Computed values

## monoclinic W₂MoN₅ (space group Cm)
r²SCAN results
volume: 10.3 Å³/atom

## monoclinic As₂TeS₂ (space group P2₁/c)
r2SCAN+rVV10 results
volume: 26.6 Å³/atom